Computed values

r2SCANh predicts that wurtzite-stannite ZnCu2SiSe4 has a total (electronic + ionic) dielectric constant of 9.3.
DFT (r2SCAN) predicts that monoclinic V2NiS4 (space group C2/m) has a highest magnetic moment on any atom of 1.57 Bohr magnetons, a Js of 0.21 T, a magnitude of the spin polarisation of the Fermi-level density of states of 100 % and an E(lowest non-FM order) − E(FM) of -61 meV per magnetic atom.